| crystal | symmetry | functional | volumetric mass density [g cm⁻³] | mean nearest-neighbor separation [Å] | length of lattice vector a [Å] | unit cell dimension b [Å] | c lattice constant [Å] | average bond length from Cs to its 20 closest atoms [Å] |
|---|---|---|---|---|---|---|---|---|
| Cs₂RbMg₁₂As₉ | Cmmm | HSE06 | 3.397 | 2.794 | 6.314 | 18.94 | 10.77 | 4.199 |